Calculated properties

CuNiMnS4 (Imma)
functional: r2SCAN meta-GGA
plasma energy: 1.79 eV
r.m.s. Fermi speed: 2.59 ×10⁵ m/s
ρλ: 43.7 ×10⁻¹⁶ Ω m²
minimum plasma frequency: 1.65 eV
max. plasma freq.: 2.04 eV
ρ0λ along the best axis: 36.4 ×10⁻¹⁶ Ω m²